Computed values

We ran LC-ωPBE-D3(BJ)/SMD//B3LYP-D4 on aqueous-phase scission of the germanium–silicon bond in Ge(OH)F₂-SiH₃ (a molecular model for SiGe) by the F⁻ ion (3 additional explicit water molecules, 1 M etchant, associative mechanism) (remark: this method missed its lab check; ωB97M-V's barriers for Ge and SiGe are far above those from measured etch rates) and found that its overall free-energy barrier ΔG‡ (25 °C, largest climb from the reactants or any earlier minimum) is 166.3 kJ/mol and its log10(k_Eyring/s⁻¹) per bond at 25 °C with 1 mol/L etchant is -16.3.
We ran ωB97M-V/SMD//B3LYP-D4 on the aqueous cleavage of the Si-Si bond of SiH(NH2)2-SiH3 (a cluster model of silicon-rich nitride) by F⁻ (3 additional explicit water molecules, 1 M etchant, associative mechanism) (remark: this method missed its lab check) and found that its overall free-energy barrier ΔG‡ (25 °C, largest climb from the reactants or any earlier minimum) is 56.8 kJ/mol, its log10(k_Eyring/s⁻¹) per bond at 25 °C with 1 mol/L etchant is 2.8 and its log_10 of the second-order transition-state theory rate constant per bond in M⁻¹ s⁻¹ (25 °C, dilute limit) is 2.8.
We ran PBE0-D3(BJ)/SMD//B3LYP-D4 on the aqueous cleavage of the Ge-H bond of Ge(SiH3)3-H (a cluster model of SiGe) by OH⁻ with N(CH3)4⁺ (3 further explicit waters, etchant at 1 mol/L, its parts already together, an alternative to the lowest path found, associative path) (remark: this method missed its lab check; rough, as a constrained structure stands in for a saddle; ωB97M-V's barriers for Ge and SiGe are far above those from measured etch rates) and found that its overall free-energy barrier ΔG‡ (25 °C, largest climb from the reactants or any earlier minimum) is 125.1 kJ/mol.
We ran ωB97M-V/C-PCM//B3LYP-D4 on the aqueous cleavage of the Si-O bond of Si(CH3)F2-OSiH3 (a cluster model of a low-k organosilicate) by HF2⁻ (3 further explicit waters, etchant at 1 mol/L, an alternative to the lowest path found, associative path) (remark: this method missed its lab check; the vibrations don't confirm a saddle) and found that its overall free-energy barrier ΔG‡ (25 °C, largest climb from the reactants or any earlier minimum) is 58.5 kJ/mol.
When H₃O⁺-mediated Mo–O bond hydrolysis in MoO₂(OH)–OMoO₂OH (MoO₃ cluster model) in aqueous solution (with 6 extra water molecules treated explicitly, 1 mol L⁻¹ etchant, via hydrolysis) is calculated with ωB97M-V/C-PCM//B3LYP-D4 (remark: this method missed its lab check; the metal has fewer neighbors than in many solids, so may react far more easily than its film; the metal may hold too few waters; ωB97M-V's barriers on metals are below measured ones; forms with a further bridge, which can be much lower, were left out), the overall free-energy barrier ΔG‡ (25 °C, largest climb from the reactants or any earlier minimum) is 47.1 kJ/mol and the log10(k_Eyring/s⁻¹) per bond at 25 °C with 1 mol/L etchant is 4.5.
We ran PBE0-D3(BJ)/SMD//B3LYP-D4 on the splitting of Ge(OH)F₂-OSiH₃ (model cluster for the oxide of SiGe) at its Ge–O bond by HF together with H₃O⁺ in aqueous medium (explicit solvation by 3 extra waters, 1 molar etchant in preassociated form, associative channel) (remark: this method missed its lab check) and found that its overall free-energy barrier ΔG‡ (25 °C, largest climb from the reactants or any earlier minimum) is 38.7 kJ/mol and its log10 of the per-bond transition state theory rate in s⁻¹ at 25 °C with 1 M preformed etchant complex is 6.0.
When aqueous Hf–N bond scission via acid hydrolysis with H₃O⁺ in a Hf(OH)₃-NH₂ cluster representing the oxidized surface of hafnium nitride (with 3 extra water molecules treated explicitly, 1 mol L⁻¹ etchant, via hydrolysis) is calculated with PBE0-D3(BJ)/SMD//B3LYP-D4 (remark: this method missed its lab check; the metal has fewer neighbors than in many solids, so may react far more easily than its film; the metal may hold too few waters; ωB97M-V's barriers on metals are below measured ones), the overall free-energy barrier ΔG‡ (25 °C, largest climb from the reactants or any earlier minimum) is 50.1 kJ/mol and the log10(k_Eyring/s⁻¹) per bond at 25 °C with 1 mol/L etchant is 4.0.
We ran LC-ωPBE-D3(BJ)/SMD//B3LYP-D4 on the Zr-O bond-breaking step in wet etching of ZrO₂ (modeled by the Zr(OH)₃-OZr(OH)₃ cluster) by liquid water (1 additional explicit water molecule(s), neat water, hydrolysis pathway) (remark: this method missed its lab check; the metal has fewer neighbors than in many solids, so may react far more easily than its film; the metal may hold too few waters; ωB97M-V's barriers on metals are below measured ones; forms with a further bridge, which can be much lower, were left out) and found that its overall free-energy barrier ΔG‡ (25 °C, largest climb from the reactants or any earlier minimum) is 48.6 kJ/mol and its log10 of the Eyring rate constant per bond (s⁻¹) in pure water at 25 °C is 4.3.
When the Si–N bond-breaking reaction of Si(NHSiH₃)(NH₂)₂-NH₂ (a cluster representing silicon nitride) with HF and HCl in water (associative alternative to the most favorable pathway found, 1 M etchant as a preformed complex, 3 added explicit waters) is calculated with PBE0-D3(BJ)/SMD//B3LYP-D4 (remark: this method missed its lab check; ωB97M-V's Si-N barriers are far below those from measured etch rates), the overall free-energy barrier ΔG‡ (25 °C, largest climb from the reactants or any earlier minimum) is 33.0 kJ/mol.
When aqueous Al-N scission with HCl as the etching species (Al(OH)₂(H₂O)-NHAl(OH)₂(H₂O) cluster for AlN) (3 extra explicit H2O, [etchant] = 1 M (pre-associated), not the lowest path found, metal first coordinates the incoming group) is calculated with DLPNO-CCSD(T)/CBS//B3LYP-D4 plus ωB97M-V/SMD solvation (remark: this method missed its lab check; the metal has fewer neighbors than in many solids, so may react far more easily than its film; the metal may hold too few waters; ωB97M-V's barriers on metals are below measured ones; forms with a further bridge, which can be much lower, were left out), the overall free-energy barrier ΔG‡ (25 °C, largest climb from the reactants or any earlier minimum) is 64.1 kJ/mol.
When the aqueous cleavage of the Si-O bond of SiF3-OSiH3 (a cluster model of SiO2) by acid hydrolysis with H3O⁺ (1 further explicit water, etchant at 1 mol/L, associative path) is calculated with DLPNO-CCSD(T)/CBS//B3LYP-D4 plus ωB97M-V/SMD solvation (remark: this method missed its lab check; with so few waters the barrier may be far off), the overall free-energy barrier ΔG‡ (25 °C, largest climb from the reactants or any earlier minimum) is 109.3 kJ/mol and the log10(k_Eyring/s⁻¹) per bond at 25 °C with 1 mol/L etchant is -6.4.
We ran r2SCAN-D4/SMD//B3LYP-D4 on the aqueous oxidation of the Si-H bond of SiH2(GeH3)-H (a cluster model of SiGe) by peracetic acid with HF (3 further explicit waters, etchant at 1 mol/L, its parts already together, multistep oxidation) (remark: this method missed its lab check) and found that its overall free-energy barrier ΔG‡ (25 °C, largest climb from the reactants or any earlier minimum) is 96.5 kJ/mol and its log10 of the per-bond transition state theory rate in s⁻¹ at 25 °C with 1 M preformed etchant complex is -4.1.
We ran PBE0-D3(BJ)/SMD//B3LYP-D4 on aqueous-phase scission of the tantalum–oxygen bond in TaO(OH)₂-OTaO(OH)₂ (a molecular model for Ta₂O₅) by the F⁻ ion (4 additional explicit waters, etchant concentration 1 mol/L, via initial coordination of the entering group to the metal) (remark: this method missed its lab check; the metal has fewer neighbors than in many solids, so may react far more easily than its film; the metal may hold too few waters; ωB97M-V's barriers on metals are below measured ones; forms with a further bridge, which can be much lower, were left out) and found that its overall free-energy barrier ΔG‡ (25 °C, largest climb from the reactants or any earlier minimum) is 53.5 kJ/mol and its log10(k_Eyring/s⁻¹) per bond at 25 °C with 1 mol/L etchant is 3.4.
We ran ωB97M-V/C-PCM//B3LYP-D4 on the cleavage of the Si–O bond by aqueous HF₂⁻ in the Si(OH)₂F-OSi(OH)₃ cluster model of SiO₂ (6 additional explicit water molecules, 1 M etchant, associative mechanism) (remark: this method missed its lab check) and found that its overall free-energy barrier ΔG‡ (25 °C, largest climb from the reactants or any earlier minimum) is 35.9 kJ/mol and its log10(k_Eyring/s⁻¹) per bond at 25 °C with 1 mol/L etchant is 6.5.
We ran PBE0-D3(BJ)/SMD//B3LYP-D4 on the aqueous cleavage of the Si-O bond of Si(OH)2F-OSi(OH)3 (a cluster model of SiO2) by F⁻ (1 further explicit water, etchant at 1 mol/L, associative path) (remark: this method missed its lab check; with so few waters the barrier may be far off) and found that its overall free-energy barrier ΔG‡ (25 °C, largest climb from the reactants or any earlier minimum) is 65.4 kJ/mol and its log10(k_Eyring/s⁻¹) per bond at 25 °C with 1 mol/L etchant is 1.3.
When the breaking by water, helped by NH₃, of the Si-Si bond of an edge SiH₂-Si on a ten-atom silicon cage capped with H (a (100)-face cluster model of silicon), in aqueous solution (extra explicit H2O: 3, etchant: 1 mol/L, pathway: direct, no adduct) is calculated with r2SCAN-D4/SMD//B3LYP-D4 (remark: this method missed its lab check), the overall free-energy barrier ΔG‡ (25 °C, largest climb from the reactants or any earlier minimum) is 68.1 kJ/mol and the log10(k_Eyring/s⁻¹) per bond at 25 °C with 1 mol/L etchant is 0.9.
We ran PBE0-D3(BJ)/SMD//B3LYP-D4 on the aqueous cleavage of the Sn-O bond of Sn(CH3)2(OH)-OSn(OH)2CH3 (a cluster model of a tin-oxo resist) by HF with H3O⁺ (via initial addition of the incoming ligand to the metal, 1 M etchant as a preformed complex, 3 added explicit waters) (remark: this method missed its lab check; a lower path may exist; the metal has fewer neighbors than in many solids, so may react far more easily than its film; the metal may hold too few waters; ωB97M-V's barriers on metals are below measured ones; forms with a further bridge, which can be much lower, were left out) and found that its overall free-energy barrier ΔG‡ (25 °C, largest climb from the reactants or any earlier minimum) is 43.4 kJ/mol and its log10 of the per-bond transition state theory rate in s⁻¹ at 25 °C with 1 M preformed etchant complex is 5.2.
When the Ge-Si bond-breaking step in wet etching of SiGe (modeled by the GeH₂F-SiH₃ cluster) by liquid water (direct pathway with no adduct intermediate, in pure water, 3 extra water molecules treated explicitly) is calculated with LC-ωPBE-D3(BJ)/SMD//B3LYP-D4 (remark: this method missed its lab check; ωB97M-V's barriers for Ge and SiGe are far above those from measured etch rates), the overall free-energy barrier ΔG‡ (25 °C, largest climb from the reactants or any earlier minimum) is 171.5 kJ/mol and the log10 of the Eyring rate constant per bond (s⁻¹) in pure water at 25 °C is -17.2.
When HF₂⁻-mediated In–O bond breaking with NH₄⁺ participation in the In₂O₃ model compound In(OH)₂(H₂O)-OIn(OH)₂(H₂O) in water (via initial addition of the incoming ligand to the metal, 1 M etchant as a preformed complex, 3 added explicit waters) is calculated with ωB97M-V/SMD//B3LYP-D4 (remark: this method missed its lab check; the metal has fewer neighbors than in many solids, so may react far more easily than its film; the metal may hold too few waters; ωB97M-V's barriers on metals are below measured ones; forms with a further bridge, which can be much lower, were left out), the ΔG‡ at 25 °C (maximum rise in G from the reactants or any prior on- or off-path minimum) is 62.7 kJ/mol and the log10 of the per-bond transition state theory rate in s⁻¹ at 25 °C with 1 M preformed etchant complex is 1.8.
We ran LC-ωPBE-D3(BJ)/SMD//B3LYP-D4 on H₃O⁺-mediated Ga–N bond hydrolysis in Ga(OH)F(H₂O)–NHGa(OH)₂(H₂O) (GaN cluster model) in aqueous solution (with 3 extra water molecules treated explicitly, 1 mol L⁻¹ etchant, via hydrolysis) (remark: this method missed its lab check; the metal has fewer neighbors than in many solids, so may react far more easily than its film; the metal may hold too few waters; ωB97M-V's barriers on metals are below measured ones; forms with a further bridge, which can be much lower, were left out) and found that its overall free-energy barrier ΔG‡ (25 °C, largest climb from the reactants or any earlier minimum) is 67.8 kJ/mol and its log10(k_Eyring/s⁻¹) per bond at 25 °C with 1 mol/L etchant is 0.9.
We ran r2SCAN-D4/SMD//B3LYP-D4 on the aqueous cleavage of the Si-Si bond of Si(SiH3)(OH)2-SiH3 (a cluster model of silicon) by OH⁻ (4 further explicit waters, etchant at 1 mol/L, associative path) (remark: this method missed its lab check) and found that its overall free-energy barrier ΔG‡ (25 °C, largest climb from the reactants or any earlier minimum) is 59.1 kJ/mol and its log10(k_Eyring/s⁻¹) per bond at 25 °C with 1 mol/L etchant is 2.4.
When F⁻-assisted aqueous-phase H₂O₂ oxidation of Si-H in Si(OH)₃-H (3 extra explicit water molecules, etchant 1 M with components pre-complexed, non-lowest alternative, multi-step oxidation) is calculated with ωB97M-V/C-PCM//B3LYP-D4 (remark: this method missed its lab check; probably too high, as this functional overestimates saddles with a long O-O bond), the overall free-energy barrier ΔG‡ (25 °C, largest climb from the reactants or any earlier minimum) is 105.2 kJ/mol.
When the aqueous oxidation of the Si-H bond of Si(OH)-H on an edge of a ten-atom cage cut from silicon and capped with H, as on a (100) face (a cluster model of silicon) by H2O2 with F⁻ (3 further explicit waters, etchant at 1 mol/L, its parts already together, an alternative to the lowest path found, multistep oxidation) is calculated with r2SCAN-D4/SMD//B3LYP-D4 (remark: this method missed its lab check), the overall free-energy barrier ΔG‡ (25 °C, largest climb from the reactants or any earlier minimum) is 54.5 kJ/mol.
When aq. H₂SO₅ oxidation of GeH(SiH₃)(OH)-SiH₃ (Ge-Si bond, SiGe cluster model) (3 extra explicit water molecules, etchant 1 M with components pre-complexed, non-lowest alternative, multi-step oxidation) is calculated with LC-ωPBE-D3(BJ)/SMD//B3LYP-D4 (remark: this method missed its lab check; ωB97M-V's barriers for Ge and SiGe are far above those from measured etch rates), the overall free-energy barrier ΔG‡ (25 °C, largest climb from the reactants or any earlier minimum) is 98.7 kJ/mol.
We ran PBE0-D3(BJ)/SMD//B3LYP-D4 on cleavage of the Si–O bond of Si(CH₃)(OH)₂–OSi(OH)₃, a molecular model of a low-κ organosilicate dielectric, by a pair of HF molecules in water (explicit solvation by 3 extra waters, 1 molar etchant in preassociated form, associative channel) (remark: this method missed its lab check) and found that its overall free-energy barrier ΔG‡ (25 °C, largest climb from the reactants or any earlier minimum) is 68.7 kJ/mol and its log10 of the per-bond transition state theory rate in s⁻¹ at 25 °C with 1 M preformed etchant complex is 0.8.
When the aqueous oxidation of the Si-Si bond of SiH(NH2)2-SiH3 (a cluster model of silicon-rich nitride) by HO2⁻ (3 further explicit waters, etchant at 1 mol/L, an alternative to the lowest path found, multistep oxidation) is calculated with LC-ωPBE-D3(BJ)/SMD//B3LYP-D4 (remark: this method missed its lab check), the overall free-energy barrier ΔG‡ (25 °C, largest climb from the reactants or any earlier minimum) is 82.5 kJ/mol.
We ran ωB97M-V/C-PCM//B3LYP-D4 on the aqueous cleavage of the Si-O bond of Si(OH)3-OAl(OH)3⁻ (a cluster model of a silicate of Al) by F⁻ (extra explicit waters: 3, etchant: 1 M, mechanism: associative, path: alternative to the lowest found) (remark: this method missed its lab check; continuum solvation is poor at so high a charge; the metal has fewer neighbors than in many solids, so may react far more easily than its film; the metal may hold too few waters; forms with a further bridge, which can be much lower, were left out) and found that its overall free-energy barrier ΔG‡ (25 °C, largest climb from the reactants or any earlier minimum) is 90.3 kJ/mol.
When the aqueous cleavage of the Hf-O bond of Hf(OSiH3)2(OH)-OSiH3 (a cluster model of a silicate of Hf) by HF2⁻ (3 further explicit waters, etchant at 1 mol/L, a path on which the metal first binds the new group) is calculated with r2SCAN-D4/SMD//B3LYP-D4 (remark: this method missed its lab check; the metal has fewer neighbors than in many solids, so may react far more easily than its film; the metal may hold too few waters; ωB97M-V's barriers on metals are below measured ones; forms with a further bridge, which can be much lower, were left out), the overall free-energy barrier ΔG‡ (25 °C, largest climb from the reactants or any earlier minimum) is 59.1 kJ/mol and the log10(k_Eyring/s⁻¹) per bond at 25 °C with 1 mol/L etchant is 2.4.
When the aqueous cleavage of the Si-Si bond of Si(OH)3-SiH2SiH3 (a cluster model of silicon) by HF (3 further explicit waters, etchant at 1 mol/L, associative path) is calculated with LC-ωPBE-D3(BJ)/SMD//B3LYP-D4 (remark: this method missed its lab check), the overall free-energy barrier ΔG‡ (25 °C, largest climb from the reactants or any earlier minimum) is 84.9 kJ/mol and the log10(k_Eyring/s⁻¹) per bond at 25 °C with 1 mol/L etchant is -2.1.
When the hydrolysis of the Si–C bond in SiF₃-CH₂Si(OH)₃ (a cluster model of SiC or SiCO) by water in aqueous solution (associative route in pure H₂O, 3 explicit waters in addition to the reactants) is calculated with r2SCAN-D4/SMD//B3LYP-D4 (remark: this method missed its lab check), the overall free-energy barrier ΔG‡ (25 °C, largest climb from the reactants or any earlier minimum) is 134.3 kJ/mol and the log10 of the Eyring rate constant per bond (s⁻¹) in pure water at 25 °C is -10.7.
When the aqueous cleavage of the Ge-O bond of Ge(GeH3)3-OH (a cluster model of germanium) by HF2⁻ (3 further explicit waters, etchant at 1 mol/L, associative path) is calculated with r2SCAN-D4/SMD//B3LYP-D4 (remark: this method missed its lab check), the overall free-energy barrier ΔG‡ (25 °C, largest climb from the reactants or any earlier minimum) is 42.5 kJ/mol and the log10(k_Eyring/s⁻¹) per bond at 25 °C with 1 mol/L etchant is 5.3.
When the aqueous cleavage of the Si-N bond of Si(NHSiH3)F2-NHSiH3 (a cluster model of silicon nitride) by HF2⁻ with NH4⁺ (3 further explicit waters, etchant at 1 mol/L, its parts already together, associative path) is calculated with PBE0-D3(BJ)/SMD//B3LYP-D4 (remark: this method missed its lab check; ωB97M-V's Si-N barriers are far below those from measured etch rates), the overall free-energy barrier ΔG‡ (25 °C, largest climb from the reactants or any earlier minimum) is 36.8 kJ/mol and the log10 of the per-bond transition state theory rate in s⁻¹ at 25 °C with 1 M preformed etchant complex is 6.4.